Calculated properties

Task: estimate the DD-RSH-CAM result for a carbon-on-tantalum substitution in Aurivillius-phase strontium bismuth tantalate (#36).
Answer: nearest-neighbour distance d_NN of C (neighbour: O), charge +3 1.26 angstrom, distance of the C atom from the lattice site, charge +3 1.22 angstrom, nearest-neighbour distance d_NN of C (neighbour: O), charge +2 1.27 angstrom, distance of the C atom from the lattice site, charge +2 1.24 angstrom, nearest-neighbour distance d_NN of C (neighbour: O), charge -1 1.24 angstrom and distance of the C atom from the lattice site, charge -1 1.27 angstrom